DFT-PBEsol gives Ga4SiO8 (space group C2/m) an average volume per atom of 10.5 Å^3/atom.